DFT results

complex of one oxygen vacancy and 2 hydrogen atoms near the a-ZrO2/a-SiO2 interface, depth in a-ZrO2 = 1.2 Å, relative to interface 1 by r2SCAN (remark: one site in one model; the defect moves or rebonds away from this site; a lower structure may be missing; the passivant doesn't stay bonded at the defect; a nearby site is lower; a lower state of another sort isn't counted; not checked against measurements) -> dissociation energy into 2 separate interstitial H atoms 4.6 Å into amorphous ZrO2 (positive if bound), Fermi level at the valence band maximum of amorphous ZrO2 -2.19 eV, E_bind (>0 if bound) with respect to 2 separate H_i at 4.6 Å inside a-ZrO2, EF at the a-ZrO2 mid-gap -2.19 eV